Simulation summary

La6TeO12 in R-3 by r2SCAN → electron effective mass in the ab plane 0.98 m₀, me* along c 2.3 m₀
CoAs2O4 in #84 by r2SCAN+U → electron effective mass in the ab plane 2.5 m₀, me* along c 1.1 m₀
C14H26CoO20S2 in #2 by r2SCAN+U+rVV10 → me* at 3° from [1−10] 2.5 m₀, me* at 3° from [110] 3.4 m₀
MoLaO4 in #125 by r2SCAN+U → electron effective mass in the ab plane 1.2 m₀, me* along c 1.2 m₀